Task: estimate the optB88-vdW//rev-vdW-DF2 result for the bond scission of adsorbed CH3CH(CH3)CH2CH(CH3)CH3 that gives CH3CH(CH3)CH2C(CH3)CH3* and H* on ruthenium (0001) (remark: not checked against measurements).
Answer: reaction energy (each species adsorbed separately) 0.23 eV